r2SCAN gives CaAu6In (space group Amm2) a volume of 19.3 A^3/atom.
r2SCAN predicts that YNi4Si (space group Cmmm) has an enthalpy of formation of -0.59 eV per atom.
r2SCAN gives Cu3RuS4 (space group I-42m) a NN Ru–S separation of 2.22 Å and a NN Cu–S separation of 2.26 Å.
r2SCAN+rVV10 gives Ge2Br3F (space group C2/m) an effective mass of electrons of 0.61 m_e.
r2SCAN+rVV10 gives MgSn3Cl8 (space group C222) a NN Mg–Cl separation of 2.51 Å and a NN Sn–Cl separation of 2.78 Å.
r2SCAN gives SrMgGa2Al2 (space group P-3m1) a Ga 4s PDOS per atom integrated over occupied states of 1.2, a band center ε_4s − E_F of occupied Ga states of -6.41 eV, a Ga 4p PDOS per atom integrated over occupied states of 2.7, a band center ε_4p − E_F of occupied Ga states of -2.78 eV, an Al 3p PDOS per atom integrated over occupied states of 2.3 and a band center ε_3p − E_F of occupied Al states of -3.32 eV.
r2SCAN+rVV10 predicts that C14H10ClNO3S (space group P-1) has an E_above_hull of 288 meV atom⁻¹, an atomisation energy per atom of 5.14 eV per atom and a theoretical density of 1.64 g/cc.
r2SCAN gives YZrPb (space group P4/nmm) an enthalpy of formation of -0.57 eV per atom.
r2SCAN gives Al8Ta6O27F (space group P1) a calculated E_g of 0.24 eV.
r2SCAN predicts that Ba5Ga5Sn (space group P-6m2) has an intensity reflection coefficient at 450 nm of 47 %, an intensity reflection coefficient at 550 nm of 49 %, an intensity reflection coefficient at 633 nm of 51 % and an intensity reflection coefficient at 650 nm of 50 %.
r2SCAN gives Ba2Cu7(AsO4)6 (space group P-1) a NN As–O separation of 1.66 Å, a NN Cu–O separation of 1.89 Å and a NN Ba–O separation of 2.62 Å.
r2SCAN+U gives K11LiMn4O16 (space group I-42m) a m_h (∥ ab) of 33 m_e and a hole eff. mass (c direction) of 7.9 m_e.
r2SCAN shifted to the HSE06 gap gives KNb3O6(TeO3)2 (space group Pbcm) a refractive index along the a axis at 589 nm of 2.17, a n (E ∥ b, λ = 589 nm) of 2.09 and a n (E ∥ c, λ = 589 nm) of 2.21.
r2SCAN+rVV10 gives Cs2Bi2ZnS5 (space group Pnma) a mean Bader effective charge Q_B of Cs of 0.81 e, a mean Bader effective charge Q_B of Bi of 1.37 e, a mean Bader effective charge Q_B of Zn of 0.90 e and a mean Bader effective charge Q_B of S of -1.05 e.
r2SCAN+rVV10 gives La2YScO (space group P4/mmm) a magnitude of the O quadrupole coupling constant of 1.41 MHz and a highest-frequency O NQR line of 0.424 MHz.
r2SCAN predicts that NdFe4B4 (space group P42/n) has a mean Bader effective charge Q_B of Nd of 1.61 e, a mean Bader effective charge Q_B of Fe of 0.28 e and a mean Bader effective charge Q_B of B of -0.68 e.